Crystal & Space group & System & Method & Remark & Result \\
\hline
CuMnVF6 & P42nm & - & GGA-PBEsol & - & average volume per atom 12.2 Å^3/atom \\
InGaAlSb3 & P3m1 & - & GGA-PBE & doubtful & stiffness matrix element C44 21.55 GPa; Poisson's ratio νH in the Hill approximation 0.289; Vickers hardness predicted by an empirical model 3.219 GPa; aggregate compressional wave velocity VP 3.832 km/s; transverse sound velocity vt of the polycrystalline aggregate 2.088 km/s; Debye characteristic temperature from elastic data 216.9 K \\
rhombohedral TaSe2 (tantalum(IV) selenide) & #166 & - & PBE+D3(BJ) & - & ab-plane ρ × λ 10.73 10⁻¹⁶ Ω m²; bulk resistivity × MFP, c direction 42.06 10⁻¹⁶ Ω m²; ΔE relative to 2H 21.10 meV per atom \\
orthorhombic Ag3In5Sn3Sb (silver indium tin antimonide) & #38 & - & GGA-PBEsol & - & average volume per atom 25.6 Å^3/atom \\
orthorhombic LuYAl2O6 (lutetium yttrium aluminum oxide) & #51 & Pmma ordered phase, 33% dissimilar pairs & r²SCAN & - & average volume per atom 10.0 Å^3/atom \\
Mg4Ag3Au & Im-3m & -1.5% biaxial strain in the (001) plane & EAM (force field) & - & elastic strain energy -0.646 meV per atom; ⟨σ∥⟩ (tension positive) 0.381 GPa \\
Li2TlAl & Fm-3m & - & r2SCAN+rVV10 & doubtful & average Fermi velocity 12.66 10⁵ m/s \\
tetragonal HfVO4 (hafnium vanadium oxide) & #115 & - & TPSS & - & net spin moment 0.17 μB per atom \\
monoclinic ZrGeSiO6 & #3 & - & r²SCAN & - & effective mass of electrons 0.69 mₑ \\
orthorhombic Al4Y4Ge3Si & #38 & (001) biaxial strain, ε = +1% & GGA-PBEsol & - & average volume per atom 19.9 Å^3/atom \\
rhombohedral Nd4Ni3Si (neodymium nickel silicide) & #155 & - & GGA-PBE & - & a-axis lattice constant 7.080 angstrom; c lattice constant 25.11 angstrom \\
Ni4As3Bi & Pmm2 & -1.5% uniaxial strain along [100] & GGA-PBE & - & first-shell As bond distance (max.) 2.782 angstrom; average transverse strain 0.614 % \\